Simulation summary

VMoCr2 in P4/mmm; r2SCAN; states at the Fermi level per eV per atom of its element (V 3d): 0.42; states at the Fermi level per eV per atom of its element (Mo 4d): 0.26; states at the Fermi level per eV per atom of its element (Cr 3d): 0.34
Ta2NbB2 in P4/mbm; r2SCAN; states at the Fermi level per eV per atom of its element (Ta 5d): 0.26; states at the Fermi level per eV per atom of its element (Nb 4d): 0.42; states at the Fermi level per eV per atom of its element (B 2p): 0.080
YbZr4S8 in R-3m; r2SCAN; states at the Fermi level per eV per atom of its element (Yb 5d): 0.20; states at the Fermi level per eV per atom of its element (Yb 4f): 0.82; states at the Fermi level per eV per atom of its element (Zr 4d): 0.75; states at the Fermi level per eV per atom of its element (S 3p): 0.097
Sr2Rh3As2 in C2/m; r2SCAN; states at the Fermi level per eV per atom of its element (Sr 4d): 0.18; states at the Fermi level per eV per atom of its element (Rh 4d): 0.67; states at the Fermi level per eV per atom of its element (As 4s): 0.022; states at the Fermi level per eV per atom of its element (As 4p): 0.31
YSc2PtGa3Ge2 in Amm2; r2SCAN; states at the Fermi level per eV per atom of its element (Y 4d): 0.54; states at the Fermi level per eV per atom of its element (Sc 3d): 0.71; states at the Fermi level per eV per atom of its element (Pt 5d): 0.31; states at the Fermi level per eV per atom of its element (Ga 4s): 0.096; states at the Fermi level per eV per atom of its element (Ga 4p): 0.23; states at the Fermi level per eV per atom of its element (Ge 4s): 0.062
SiTe3 in Pnma; r²SCAN+rVV10; states at the Fermi level per eV per atom of its element (Si 3p): 0.005; states at the Fermi level per eV per atom of its element (Te 5s): 0.002; states at the Fermi level per eV per atom of its element (Te 5p): 0.083
CaAg5In in I-4m2; r2SCAN; states at the Fermi level per eV per atom of its element (Ca 3d): 0.64; states at the Fermi level per eV per atom of its element (Ag 4d): 0.048; states at the Fermi level per eV per atom of its element (In 5s): 0.11; states at the Fermi level per eV per atom of its element (In 5p): 0.58
MgSc6Te8 in Fm-3m; r²SCAN+rVV10; states at the Fermi level per eV per atom of its element (Sc 3d): 0.86; states at the Fermi level per eV per atom of its element (Te 5s): 0.004; states at the Fermi level per eV per atom of its element (Te 5p): 0.050